Computed values

| compound | symmetry | case | functional | remark | result |
|---|---|---|---|---|---|
| Zr3GeN2 | P63/mmc | - | r²SCAN | - | elongation of the Wulff shape 1.44; flatness of the Wulff construction 1; proportion of the equilibrium particle surface occupied by the dominant facet type 39 %; average surface energy γ_avg of the Wulff particle 1.75 J/m2; formation energy of a 5 nm nanoparticle -1.287 eV atom⁻¹; Wadell sphericity of the Wulff polyhedron 0.93 |
| HfCrSi | Pnma | - | r²SCAN | - | G 97 GPa; elastic modulus (E) 235 GPa |
| Co6GeB2 | Immm | dilute solid solution of iridium | r²SCAN | - | Ir solution enthalpy -0.08 eV; E_sol(Ir) at the solubility limit 0.47 eV; ΔV per Ir atom 5.2 Å³ |
| Bi2Mg4O9 | P-3c1 | - | r²SCAN | no self-trapped carrier was found | self-trapping energy E_ST for electrons 0.00 eV; electron self-trapping energy at a metal or metalloid site 0.00 eV |